Computed values

## an isolated pair of neutral B and Mg atoms, lowest electronic state found, positive if the Mg end is positive
scalar-relativistic r²SCAN results
dipole moment (1.3 Å apart): 2.02 D
dipole moment (1.4 Å apart): 2.42 D
dipole moment (1.5 Å apart): 2.77 D
dipole moment (1.6 Å apart): 3.06 D
dipole moment (1.8 Å apart): 3.49 D
dipole moment (2 Å apart): 1.67 D

## an isolated pair of neutral V and Fe atoms, lowest electronic state found, positive if the Fe end is positive
scalar-relativistic r²SCAN results
dipole moment (0.5 Å apart): 0.03 D
dipole moment (0.6 Å apart): -0.84 D
dipole moment (0.7 Å apart): -1.65 D
dipole moment (0.8 Å apart): -1.94 D
dipole moment (0.9 Å apart): -1.98 D
dipole moment (1 Å apart): -1.89 D

## gaseous Ge(tfac)2, tfac: trifluoroacetylacetonato
PBE0-D3(BJ) results
dipole moment: 0.69 D
HOMO energy: -7.40 eV
calculated HOMO-LUMO gap: 5.26 eV
zero-point energy: 471.2 kJ/mol
standard entropy at 298 K: 645 J/(mol K)
harmonic wavenumber of the strongest infrared band: 1693 cm-1

## gaseous BHF, name: fluorohydridoboron
ωB97M-V without VV10//ωB97X-D3(BJ) results
dipole moment: 0.62 D

## gaseous Y(SH)2, name: bis(sulfanyl)yttrium
ωB97M-V without VV10//ωB97X-D3(BJ) results
dipole moment: 3.25 D

## pair of neutral Be and Ag atoms in vacuum, for the lowest state found, signed by the polarity of the silver end
scalar-relativistic r²SCAN results
dipole moment (1.5 Å apart): 0.58 D
dipole moment (1.6 Å apart): 0.65 D
dipole moment (1.8 Å apart): 0.73 D
dipole moment (2 Å apart): 0.74 D

## gaseous CH3CH2SSiH2NHSiH2NH2
ωB97X-D3(BJ) results
dipole moment: 1.33 D

## gaseous MoH2(SiH3)Cp(CO)2
ωB97X-D3(BJ) results
dipole moment: 4.00 D

## gaseous GeFCl3
PBE0-D3(BJ) results
dipole moment: 0.96 D
HOMO energy: -9.83 eV
calculated HOMO-LUMO gap: 7.48 eV
zero-point energy: 17.6 kJ/mol
standard entropy at 298 K: 349 J/(mol K)
harmonic wavenumber of the strongest infrared band: 470 cm-1

## gaseous PMe2(NCO), name: (isocyanato)dimethylphosphine
ωB97M-V without VV10//ωB97X-D3(BJ) results
dipole moment: 3.00 D

## gaseous [InMe2(OH)]2
PBE0-D3(BJ) results
dipole moment: 0.01 D
HOMO energy: -7.07 eV
calculated HOMO-LUMO gap: 6.39 eV
zero-point energy: 446.5 kJ/mol
standard entropy at 298 K: 545 J/(mol K)
harmonic wavenumber of the strongest infrared band: 413 cm-1

## pair of neutral Mg and Al atoms in vacuum, for the lowest state found, signed by the polarity of the aluminum end
scalar-relativistic r²SCAN results
dipole moment (0.35 Å apart): 0.38 D
dipole moment (0.4 Å apart): 0.30 D
dipole moment (0.45 Å apart): 0.16 D
dipole moment (0.5 Å apart): 0.08 D
dipole moment (0.6 Å apart): -0.57 D
dipole moment (0.7 Å apart): -0.48 D

## gaseous MoO2(SiHCl2)Br
ωB97X-D3(BJ) results
remark: a species has a lower, rearranged form
dipole moment: 0.73 D

## gaseous NbFCl, name: chlorofluoroniobium
ωB97M-V without VV10//ωB97X-D3(BJ) results
dipole moment: 0.88 D

## gaseous [MoMe5]2
PBE0-D3(BJ) results
remark: a ground state's spin is unsure
dipole moment: 2.39 D
HOMO energy: -5.61 eV
calculated HOMO-LUMO gap: 4.20 eV
zero-point energy: 932.3 kJ/mol
standard entropy at 298 K: 737 J/(mol K)
harmonic wavenumber of the strongest infrared band: 3100 cm-1

## an isolated pair of neutral Cu and Br atoms, lowest electronic state found, positive if the Br end is positive
scalar-relativistic r²SCAN results
dipole moment (2 Å apart): -3.79 D

## gaseous P(tBu), name: (tert-butyl)phosphorus
ωB97M-V without VV10//ωB97X-D3(BJ) results
dipole moment: 1.45 D

## gaseous SbMe2(SMe)
PBE0-D3(BJ) results
dipole moment: 1.29 D
HOMO energy: -6.39 eV
calculated HOMO-LUMO gap: 5.63 eV
zero-point energy: 292.3 kJ/mol
standard entropy at 298 K: 414 J/(mol K)
harmonic wavenumber of the strongest infrared band: 3059 cm-1

## gaseous GaMe2(NH3), name: amminedimethylgallium
ωB97M-V without VV10//ωB97X-D3(BJ) results
dipole moment: 4.32 D

## gaseous GeCl2(PMe3), name: dichloro(trimethylphosphine)germanium
ωB97M-V without VV10//ωB97X-D3(BJ) results
dipole moment: 6.68 D

## gaseous Ga(CH6N2)(Me)3 (CH6N2 has SMILES CNN), from the crystal with space group P21/c, 4 formula units per primitive cell
rev-vdW-DF2 results
dipole moment: 4.38 D
lowest harmonic wavenumber: 45 cm-1
mean Ga-C bond length: 1.994 Å
mean Ga-N bond length: 2.216 Å

## gaseous HfMeF3, name: trifluoro(methyl)hafnium
ωB97M-V without VV10//ωB97X-D3(BJ) results
dipole moment: 1.03 D

## gaseous SiH3Br
ωB97X-D3(BJ) results
dipole moment: 1.37 D

## pair of neutral Sr and Y atoms in vacuum, for the lowest state found, signed by the polarity of the yttrium end
scalar-relativistic r²SCAN results
dipole moment (2.2 Å apart): -2.90 D
dipole moment (2.4 Å apart): -3.10 D
dipole moment (2.6 Å apart): -3.18 D
dipole moment (2.8 Å apart): 0.68 D
dipole moment (3 Å apart): 0.16 D